Calculated properties

crystal & symmetry & case & method & remark & result & measured \\
\hline
Bi$_{2}$LiK$_{2}$Rb$_{3}$ & R$\bar{3}$m, No. 166 & - & r2SCAN & doubtful & harmonic average of the effective mass of holes over crystal directions 1.131 m₀ & - \\
KPF$_{6}$ & R$\bar{3}$, No. 148 & +1.8% shear strain between [0001] and [11-20] & PBEsol & - & harmonic average of the effective mass of holes over crystal directions 4.823 m₀; elastic strain energy 0.109 meV/atom; tangential stress 0.127 GPa & - \\
CB$_{4}$Cl$_{6}$O & R3m, No. 160 & +4.5% shear strain between [0001] and [11-20] & PBEsol+D3(BJ) & doubtful & harmonic average of the effective mass of holes over crystal directions 4.146 m₀ & - \\
BeCN$_{2}$ & I$\bar{4}$2d, No. 122 & -0.75% biaxial strain in the (001) plane & PBEsol & - & harmonic average of the effective mass of holes over crystal directions 1.591 m₀; elastic strain energy 0.488 meV/atom; average in-plane stress (tensile positive) -0.886 GPa & - \\
CdAg$_{2}$SiS$_{2}$Se$_{2}$ & C2, No. 5 & +1.6% biaxial strain in the (001) plane & mBJ & - & harmonic average of the effective mass of holes over crystal directions 1.329 m₀ & - \\
cubic perovskite MnTlCl$_{3}$ & Pm$\bar{3}$m, No. 221 & - & EV93 & - & harmonic average of the effective mass of holes over crystal directions 1.313 m₀; highest spin moment of any atom 4.401 μ_B & MnTlCl3 (phase not stated): ordered moment 4.7 μB (for Mn, 77 K) \\
Mg8SeTe7 & Pmm2 & - & PBEsol & - & harmonic average of the effective mass of holes over crystal directions 0.420 m₀ & - \\
SnCdK$_{2}$I$_{6}$ & R3, No. 146 & +2% biaxial strain in the (0001) plane & PBEsol & - & harmonic average of the effective mass of holes over crystal directions 0.686 m₀; elastic strain energy 2.405 meV/atom; average in-plane stress (tensile positive) 0.486 GPa & - \\
ZrSi$_{5}$C$_{6}$ & P$\bar{4}$m2, No. 115 & - & LDA & - & harmonic average of the effective mass of holes over crystal directions 0.658 m₀ & - \\
IrSc$_{3}$O$_{6}$ & R$\bar{3}$, No. 148 & +0.5% biaxial strain in the (0001) plane & PBEsol & - & harmonic average of the effective mass of holes over crystal directions 2.369 m₀; elastic strain energy 0.310 meV/atom; average in-plane stress (tensile positive) 0.978 GPa & - \\
C7H10NO5P & P-1 & - & optB86b-vdW & doubtful & harmonic average of the effective mass of holes over crystal directions 3.023 m₀ & - \\
ordered Al$_{0.5}$Ga$_{1.5}$O$_{3}$ & R3, No. 146 & - & PBEsol & - & harmonic average of the effective mass of holes over crystal directions 1.448 m₀ & - \\